Calculated properties

compound, symmetry, case, theory, remark, theoretical Eg [eV]
TaGe, P213, "(001) surface, 7.6 Å film", r2SCAN, -, 0.00
AuCs2Br7, I4/mmm, "(100) surface, 11.9 Å slab", HSE06, -, 2.08
Ti3HfAs2P2, P3m1, "(11-20) surface, 3.6 Å slab", optB88-vdW, -, 0.00
W2Mo3Al2, R-3m, -, HSEsol, -, 0.00
SnIrS4, P2/m, "two-dimensional crystal, 2-layer", optB88-vdW, "doubtful: the cells may differ in a second way, such as a distortion that only some of them made, so their differences needn't come from the stated change", 0.42
Zn4Th, I4/mmm, "(100) surface, 6.3 Å slab", HSE06, -, 0.00
Y4CaSrO8, Amm2, -, DD-PBE0, -, 5.34
MnPdLaGe2, I-4m2, "(100) surface, 4.2 Å slab", r2SCAN, -, 0.00
Cd2HgO3, Imm2, -, r2SCAN, -, 0.00
HfCu2S3, P2_1/m, -, HSE06, -, 1.51
orthorhombic TlO4Cl, -, "(001) surface, 3.7 Å slab", LDA, -, 4.10
Cu8AgPt3, -, "slab model of the (001) surface, approximately 13 Å thick, {111} in cubic notation", HISS, -, 0.00
VErO4, I4_1/a, -, HISS, -, 4.97
Pb3Sn4GeSe2Te6, Pm, -, HSE06, -, 0.51
TiCaF6, Fm-3m, -, HSE06, -, 7.07
Pt2MnTa, I4/mmm, -, HSE03, -, 0.00
TiSiO4, P-42_1m, "(001) surface, 5.7 Å slab", HSE06, -, 4.38
InGaAl2P4, I-42m, "(100) surface, 11.1 Å film", HSE06, -, 1.85
Ir2Lu5, C2/c, "(001) surface, 10.4 Å slab", HISS, -, 0.00
ZnHgMg2Se4, I-42m, "(100) surface, 5.9 Å slab", HSEsol, -, 1.46
VUC2, Pnma, "(100) surface, 11.0 Å slab", r2SCAN, -, 0.00
Cu8Ge, I4/mmm, -, HSE12s, -, 0.00
GaAl2P3, C2221, -, HISS, -, 2.61
NiPt2Fe, I-4m2, "(100) surface, 3.7 Å slab", HISS, -, 0.00